| formula | system | functional | remark | result |
|---|---|---|---|---|
| one Fe atom on a free-standing trigonal-prismatic (1H) WSe2 monolayer missing one Se atom from its upper face | transition state for permeation through the layer | r²SCAN+rVV10 | - | signed height from the midplane of the layer, positive above -1.87 Å; Bader charge of Fe 0.49 e; Hirshfeld magnetic moment of Fe 2.33 μB; total spin moment M_tot 2 μB; r_min(Fe–Se) 2.19 Å; r_min(Fe–W) 2.32 Å |
| one Nb atom on free-standing monolayer 1H-MoS2 with two neighbouring S vacancies in the upper face | where it lands from above | r²SCAN+rVV10 | this method missed its lab check | signed height from the midplane of the layer, positive above 1.90 Å |
| single In atom on suspended single-layer 1T-ZrS2 with one V_S in the top face | adatom binding site reached from the lower side | r²SCAN+rVV10 | this method missed its lab check | signed height from the midplane of the layer, positive above -3.40 Å |
| one Ir atom on free-standing monolayer 1T-PtS2 with one S vacancy in the upper face | where it lands from above | r²SCAN+rVV10 | this method missed its lab check | signed height from the midplane of the layer, positive above 1.40 Å |
| one Li atom on a free-standing trigonal-prismatic (1H) WSe2 monolayer missing two adjacent Se atoms from its upper face | at its adsorption site for approach from above | r²SCAN+rVV10 | this method missed its lab check | signed height from the midplane of the layer, positive above 2.35 Å |
| one Zr atom on a free-standing trigonal-prismatic (1H) TaS2 monolayer missing one S atom from its upper face | at its adsorption site for approach from above | rev-vdW-DF2 | the same calculation in r2SCAN+rVV10 missed its lab check | signed height from the midplane of the layer, positive above 2.23 Å |
| Sn adatom on free-standing 1L 1H-WSe2 with one top-face Se atom exchanged for O | at its adsorption site for approach from above | r²SCAN+rVV10 | this method missed its lab check | signed height from the midplane of the layer, positive above 3.39 Å |
| Ir adatom on freestanding 1T-PtSe2 (monolayer) with an isolated Pt vacancy | adatom binding site reached from the lower side | r²SCAN+rVV10 | this method missed its lab check | signed height from the midplane of the layer, positive above 0.18 Å |
| single Co atom on suspended single-layer 1T-PtSe2 with one V_Se in the top face | transition state for permeation through the layer | r²SCAN+rVV10 | - | signed height from the midplane of the layer, positive above 1.78 Å; Bader charge of Co 0.68 e; Hirshfeld magnetic moment of Co 2.38 μB; total spin moment M_tot 3 μB; r_min(Co–Se) 2.32 Å; r_min(Co–Pt) 2.37 Å |
| one Cu atom on free-standing monolayer 1H-MoS2 with one S vacancy in the upper face, at 4% biaxial tension | where it lands from below | r²SCAN+rVV10 | this method missed its lab check | signed height from the midplane of the layer, positive above -2.60 Å |
| one Rh atom on free-standing monolayer 1H-MoS2 with one S vacancy in the upper face, at 4% biaxial tension | where it lands from above | r²SCAN+rVV10 | this method missed its lab check | signed height from the midplane of the layer, positive above 1.69 Å |
| one Ir atom on a free-standing trigonal-prismatic (1H) WSe2 monolayer missing two adjacent Se atoms from its upper face | adatom binding site reached from the lower side | r²SCAN+rVV10 | this method missed its lab check | signed height from the midplane of the layer, positive above -2.67 Å |
| one Zn atom on free-standing monolayer 1H-MoS2 with O in place of one S of the upper face | where it lands from below | r²SCAN+rVV10 | this method missed its lab check | signed height from the midplane of the layer, positive above -4.23 Å |
| Al adatom on free-standing 1L 1H-WS2 with one top-face S atom exchanged for O | transition state for permeation through the layer | r²SCAN+rVV10 | - | signed height from the midplane of the layer, positive above -0.71 Å; Bader charge of Al 2.27 e; Hirshfeld magnetic moment of Al 0.04 μB; total spin moment M_tot 1 μB; r_min(Al–O) 1.90 Å; r_min(Al–S) 2.11 Å |
| single Pt atom on unsupported 1H-phase MoSe2 monolayer with a Mo vacancy and three of the Se atoms bonded to it also missing, cut from the upper face | adatom binding site reached from the lower side | r²SCAN+rVV10 | this method missed its lab check | signed height from the midplane of the layer, positive above 0.11 Å |
| one Ru atom on free-standing monolayer 1H-NbS2 with one S vacancy in the upper face | where it lands from below | rev-vdW-DF2 | the same calculation in r2SCAN+rVV10 missed its lab check | signed height from the midplane of the layer, positive above -2.00 Å |
| single Rh atom on suspended single-layer 1T-TiS2 with one V_S in the top face | at its adsorption site for approach from above | r²SCAN+rVV10 | this method missed its lab check | signed height from the midplane of the layer, positive above 1.66 Å |
| one Na atom on a free-standing trigonal-prismatic (1H) MoS2 monolayer missing one S atom from its upper face | transition state for permeation through the layer | r²SCAN+rVV10 | - | signed height from the midplane of the layer, positive above -0.62 Å; Bader charge of Na 0.76 e; Hirshfeld magnetic moment of Na 0.01 μB; total spin moment M_tot 1 μB; r_min(Na–S) 2.35 Å; r_min(Na–Mo) 2.42 Å |
| one Re atom on free-standing monolayer 1T-PtSe2 with one Se vacancy in the upper face | at the transition state for passing through | r²SCAN+rVV10 | - | signed height from the midplane of the layer, positive above 1.07 Å; Bader charge of Re 0.90 e; Hirshfeld magnetic moment of Re 2.70 μB; total spin moment M_tot 3 μB; r_min(Re–Pt) 2.44 Å; r_min(Re–Se) 2.70 Å |
| one Au atom on free-standing monolayer InSe with one Se vacancy in the upper face | where it lands from below | r²SCAN+rVV10 | this method missed its lab check | signed height from the midplane of the layer, positive above -4.32 Å |
| one Mo atom on free-standing monolayer 1H-WSe2 with one Se vacancy in the upper face | where it lands from above | r²SCAN+rVV10 | this method missed its lab check | signed height from the midplane of the layer, positive above 1.94 Å |
| one Fe atom on free-standing monolayer GaS with one S vacancy in the upper face | where it lands from above | r²SCAN+rVV10 | this method missed its lab check | signed height from the midplane of the layer, positive above 2.63 Å |
| single Sc atom on S-deficient freestanding monolayer GaS, one S atom removed from the top surface | adatom binding site reached from the lower side | r²SCAN+rVV10 | this method missed its lab check | signed height from the midplane of the layer, positive above -3.72 Å |
| single Li atom on S-deficient freestanding monolayer GaS, one S atom removed from the top surface | adatom binding site reached from the lower side | r²SCAN+rVV10 | this method missed its lab check | signed height from the midplane of the layer, positive above -3.68 Å |
| single Fe atom on suspended single-layer 1T-SnS2 with one V_S in the top face | adatom binding site reached from the lower side | r²SCAN+rVV10 | this method missed its lab check | signed height from the midplane of the layer, positive above -1.99 Å |
| In adatom on free-standing 1L 1H-MoTe2 with one top-face Te atom exchanged for O | adatom binding site reached from the lower side | r²SCAN+rVV10 | this method missed its lab check | signed height from the midplane of the layer, positive above -4.10 Å |
| W adatom on free-standing 1L 1H-WS2 with one top-face S atom exchanged for O | transition state for permeation through the layer | r²SCAN+rVV10 | - | signed height from the midplane of the layer, positive above -0.52 Å; Bader charge of W 1.22 e; Hirshfeld magnetic moment of W 0.00 μB; total spin moment M_tot 0 μB; r_min(W–O) 2.03 Å; r_min(W–S) 2.27 Å |
| single Bi atom on unsupported 1H-phase MoS2 monolayer with a Mo vacancy and three of the S atoms bonded to it also missing, cut from the upper face | adatom binding site reached from the lower side | r²SCAN+rVV10 | this method missed its lab check | signed height from the midplane of the layer, positive above -2.26 Å |
| Au adatom on free-standing 1L 1H-TaS2 with one top-face S atom exchanged for O | at its adsorption site for approach from above | rev-vdW-DF2 | the same calculation in r2SCAN+rVV10 missed its lab check | signed height from the midplane of the layer, positive above 2.99 Å |
| single Bi atom on unsupported 1H-phase WSe2 monolayer with a W vacancy and three of the Se atoms bonded to it also missing, cut from the upper face | at its adsorption site for approach from above | r²SCAN+rVV10 | this method missed its lab check | signed height from the midplane of the layer, positive above 1.84 Å |
| Pd single atom on defective free-standing 1H-WSe2 monolayer with one missing W atom | at its adsorption site for approach from above | r²SCAN+rVV10 | this method missed its lab check | signed height from the midplane of the layer, positive above 0.18 Å |
| one Ir atom on a free-standing trigonal-prismatic (1H) WS2 monolayer missing one S atom from its upper face | transition state for permeation through the layer | r²SCAN+rVV10 | - | signed height from the midplane of the layer, positive above 0.10 Å; Bader charge of Ir -0.56 e; Hirshfeld magnetic moment of Ir 0.34 μB; total spin moment M_tot 1 μB; r_min(Ir–S) 2.25 Å; r_min(Ir–W) 2.29 Å |